Computed values

formula & symmetry & case & theory & remark & result \\
\hline
SiC & P63mc & B on Si's site at the triple Shockley stacking fault (5,3) on (0001), 4H polytype, Zhdanov numbers counted towards the Si face, charge -1 & r²SCAN (VASP) & not checked against measurements; uncertain by about 0.01 eV from the potential step across the fault & segregation energy (on the site nearest the fault plane, negative if bound, from the bulk's hexagonal site, from the side of the polar fault on which the guest's energy is lower) 0.110 eV; segregation energy (on the lowest site near the fault, negative if bound, from the bulk's hexagonal site, from the side of the polar fault on which the guest's energy is lower) 0.067 eV \\
BN & F-43m & Cd substituting for B at the (111) coherent twin boundary, rotational twin, charge state -1 & HSE06 on r²SCAN geometries & not checked against measurements & dopant segregation energy at the site closest to the fault plane, taken from the side of the polar fault with the lower dopant energy, negative values meaning segregation is favored -0.209 eV; dopant segregation energy at the most favorable site near the fault, taken from the side of the polar fault with the lower dopant energy, negative values meaning segregation is favored -0.312 eV \\
NiAl & Pm-3m & molybdenum on a nickel site at an antiphase domain boundary lying on (110), R = 1/2[1-11], after in-plane sliding away from the ideal structure & r²SCAN & not checked against measurements & ΔE_seg (site adjacent to the fault plane, nearest position, negative = segregation favored) -0.056 eV \\
Al3Sc & Pm-3m & Nb on Al's site at the superlattice intrinsic stacking fault on (111), with a shift of 1/3[-1-12] & PBEsol on r²SCAN geometries & not checked against measurements & ΔE_seg (site adjacent to the fault plane, nearest position, negative = segregation favored) -0.179 eV; minimum segregation energy among sites near the fault, negative if attractive -0.165 eV \\
Al & Fm-3m & Hf on Al's site at the top of the slip by 1/6[11-2] on (111) & PBEsol on r²SCAN geometries & not checked against measurements & ΔE_seg (site adjacent to the fault plane, nearest position, negative = segregation favored) -0.111 eV \\
AlN & P6_3mc & sulfur replacing nitrogen at the prismatic stacking fault on the (11-20) plane, R = 1/2[1-101], q = +1 & PBEsol on r²SCAN geometries & not checked against measurements & ΔE_seg (site adjacent to the fault plane, nearest position, negative = segregation favored) -0.440 eV \\
Mo & Im-3m & Mo-site Sn at the energy barrier top for 1/2[1-11] shear on (110) & r²SCAN & not checked against measurements & ΔE_seg (site adjacent to the fault plane, nearest position, negative = segregation favored) -0.713 eV; change in fault energy per 1% of sites, estimated for a dilute random solid solution -27.0 mJ/m² \\
AlAs & F-43m & Ca_Al at the ISF on the (111) plane, charge state -1 & PBEsol on r²SCAN geometries & not checked against measurements & dopant segregation energy at the site closest to the fault plane, taken from the side of the polar fault with the lower dopant energy, negative values meaning segregation is favored -0.112 eV \\
RuAl & Pm-3m & tantalum on a ruthenium site at an antiphase domain boundary lying on (112), R = 1/2[11-1], after in-plane sliding away from the ideal structure & r²SCAN & not checked against measurements & ΔE_seg (site adjacent to the fault plane, nearest position, negative = segregation favored) -0.978 eV \\
Cu & Fm-3m & Ru on Cu's site at the coherent twin boundary on (111) & RPBE on r²SCAN geometries & not checked against measurements & ΔE_seg (site adjacent to the fault plane, nearest position, negative = segregation favored) 0.030 eV; minimum segregation energy among sites near the fault, negative if attractive -0.007 eV \\
Rh & Fm-3m & Rh-site W at the energy barrier top for 1/6[11-2] shear on (111) & PBEsol on r²SCAN geometries & not checked against measurements & ΔE_seg (site adjacent to the fault plane, nearest position, negative = segregation favored) 0.066 eV; minimum segregation energy among sites near the fault, negative if attractive -0.136 eV \\
Ir & Fm-3m & Sb on Ir's site at the coherent twin boundary on (111) & r²SCAN & not checked against measurements & ΔE_seg (site adjacent to the fault plane, nearest position, negative = segregation favored) -0.078 eV; minimum segregation energy among sites near the fault, negative if attractive -0.109 eV \\